First-principles data

compound, space group, functional, energy above the convex hull [meV per atom], atomisation energy per atom [eV atom⁻¹], density ρ [g/cm3], formation energy with SOC [eV atom⁻¹]
Al2 Cl8 Pu1, "C2/c, No. 15", r2SCAN+rVV10, 82, 3.93, 3.22, -1.923